Calculated properties

ZnCd7S2Se4Te2 (space group Imm2) was studied in r2SCAN+rVV10 (remark: doubtful: it includes the strain energy of another functional's geometry), where its Cd$_4$SSe$_2$Te–Zn$_4$SSe$_2$Te mixing energy (Amm2 endmembers as reference) equals 22.41 meV per atom. Within HSE06, BaSrCrNbO6 (space group F-43m) (remark: not the ground state) is found to have a theoretical band-gap energy of 3.42 eV. a (11$\bar{2}$0)-oriented Zr$_2$N$_2$Te surface (space group P6$_3$/mmc, #194) (film thickness 7.3 Å) was studied in HISS (remark: doubtful: it includes the strain energy of another functional's geometry), where its specific surface energy equals 1.06 J/m^2. Ca3MoO6 (space group R-3) was studied in PBEsol, where its enthalpy of formation equals -2.83 eV/atom. A Mo_V center in trigonal BaRuV₂O₈ (space group P3̄m1) (1 in every 6 substituted) was studied in r2SCAN, where its N(E) within ~0.4 eV of E$_F$ equals 0.211 states/eV per atom, its spin polarization near the Fermi level equals -96.43 %, its total magnetic moment per cell equals 5 Bohr magnetons and its largest local magnetic moment (spin contribution) equals 1.038 Bohr magnetons. NbAl (space group P4/nmm) was studied in r2SCAN, where its a-axis length equals 3.436 Å, its length of lattice vector c equals 5.859 Å, its ρ equals 5.756 g cm⁻³, its nearest-neighbor distance averaged over all atoms equals 2.778 Å and its average distance from Nb to its 14 nearest neighbors equals 3.014 Å. Within PBEsol, a (11$\bar{2}$0)-oriented Ba$_3$Ca surface (space group P$\bar{6}$m2, #187) (film thickness 6.3 Å) (remark: doubtful: a label or description may not fit the structure that was computed) is found to have a N(E) within ~0.2 eV of E$_F$ of 1.638 states/eV per atom. a (110)-oriented MgCo$_5$Ga$_4$ surface (space group P4/mmm, #123) (film thickness 4.1 Å) was studied in HSE06 (remark: doubtful), where its magnetization M equals 0.85 μB per atom. cobalt metal (Co) (space group P6/mmm, #191) was studied in LDA, where its orbital magnetic moment of the most magnetic element equals 0.057 Bohr magnetons. Within r2SCAN, a (010)-oriented Ti$_3$Ir$_2$NiInAl$_2$ surface (space group Amm2, #38) (film thickness 12.5 Å) is found to have a specific surface energy of 2.77 J/m^2. Li$_2$Ni$_{13}$Au$_5$ (space group C2/m, #12) (middle dopant–dopant configuration) was studied in PET-OMat-S (machine-learned potential), where its pair association energy (negative favors association) equals 0.099 eV. Within r2SCAN, RbAgInCl$_6$ (space group C2, #5) is found to have an enthalpy of formation of -1.29 eV/atom. Within HSE06, Ti at the Ga position (TiGa) in hexagonal YGaO$_3$ (space group P6$_3$cm, #185) (1-in-6 replacement) is found to have a theoretical largest eigenvalue gap in the neighborhood of the Fermi level of 4.066 eV and a theoretical E$_{gap}$ (HOMO-LUMO) of 0.000 eV. As measured, bulk LuVO4 (I41/amd) has a band gap of 3.8 eV (single crystal). The (101) surface of scheelite-type LuVO4 (space group I41/a) (13.5 Å film) was studied in r2SCAN, where its theoretical min. direct gap equals 3.139 eV. A neutral N interstitial defect (N$_\text{i}$) in Ni$_3$Sb (space group Pm$\bar{3}$n, #223) (32-atom supercell, Ni-rich conditions) was studied in PET-OMat-S (machine-learned potential), where its energy of formation equals 1.56 eV. Within r2SCAN+SOC, Cd at the Ca position (CdCa) in Ba$_2$SrCa (space group F$\bar{4}$3m, #216) (1-in-8 replacement) is found to have a ΔE$_{sub}$ of -0.07 eV. a (100)-oriented In$_4$SbSe$_3$ surface (space group I4/mmm, #139) (film thickness 14.7 Å) was studied in r2SCAN-L (remark: doubtful: it includes the strain energy of another functional's geometry), where its specific surface energy equals 0.27 J/m^2. a (11$\bar{2}$0)-oriented AlB2-type tantalum diboride surface (film thickness 4.6 Å) was studied in PBEsol, where its specific surface energy equals 2.95 J/m^2. Within optB88-vdW, a (110)-oriented Ru$_3$Ir$_2$NiAl$_2$ surface (space group P4/mmm, #123) (film thickness 7.7 Å) is found to have an E$_{vac}$ − E$_F$ of 4.97 eV. Within PBEsol, CsCl-type LaTl is found to have an enthalpy of formation of -0.46 eV/atom. a (110)-oriented Rh$_2$CuAl surface (space group Fm$\bar{3}$m, #225) (film thickness 8.3 Å) was studied in r2SCAN, where its specific surface energy equals 2.08 J/m^2. Within r2SCAN+D3(BJ), Ga$_8$RhSe$_7$ (space group Pm, #6) (middle dopant–dopant configuration) is found to have a shortest Rh···Rh pair distance d$_{min}$ of 3.744 Å. Rh substituting for Si in cubic CaSiO3 perovskite (space group Pm-3m) (1 in 8) was studied in HSE06, where its theoretical largest eigenvalue gap in the neighborhood of the Fermi level equals 2.445 eV, its theoretical E$_{gap}$ (HOMO-LUMO) equals 1.253 eV, its total magnetic moment per cell equals 1 Bohr magnetons and its largest local magnetic moment (spin contribution) equals 0.615 Bohr magnetons. In$_6$NSbP$_2$As$_2$ (space group Cm, #8) was studied in LDA (remark: doubtful: it includes the strain energy of another functional's geometry), where its enthalpy of formation equals -0.09 eV/atom. GaAl$_3$As$_2$Sb$_2$ (space group Pm, #6) was studied in MS2 (remark: doubtful), where its effective mass of electrons equals 0.19 m₀. In the lab, undoped Cu2HgSnSe4 (stannite, I-42m) shows a band gap of 0.17 eV (300 K, direct). Within HSE06, Pb substituting for Sn in stannite Cu2HgSnSe4 (space group I-42m) (1 in 5) is found to have a theoretical largest eigenvalue gap in the neighborhood of the Fermi level of 0.220 eV and a theoretical E$_{gap}$ (HOMO-LUMO) of 0.141 eV. The (11-20) surface of NiSiP2 (space group P3m1) (6.9 Å film) was studied in HSE06, where its E$_{vac}$ − E$_F$ equals 5.51 eV. a (100)-oriented Ga$_5$N$_2$P$_3$ surface (space group Imm2, #44) (film thickness 7.1 Å) was studied in HSE06, where its ionization energy equals 5.96 eV. Within PBEsol, a (10$\bar{1}$0)-oriented YbZnSn surface (space group P6$_3$mc, #186) (film thickness 4.0 Å) is found to have an E$_{vac}$ − E$_F$ of 3.93 eV. A neutral missing Ag atom (VAg) (site 4 of 4) in Ag$_4$Al$_7$ (space group P1, #1) (33-atom simulation cell) was studied in r2SCAN, where its mean radial displacement of the defect's first coordination shell (positive outward) equals -0.055 Å and its maximum change in position of a host atom equals 0.177 Å. Within PBEsol, a (101)-oriented slab of Fe$_2$Co$_4$CGe$_2$ (approximately 12 Å thick, {111} in cubic notation) (remark: doubtful) is found to have a magnetization M of 0.23 μB per atom. Ta4TiPt3 (space group Cmmm) was studied in PBEsol, where its average volume per atom equals 16.2 Å³/atom.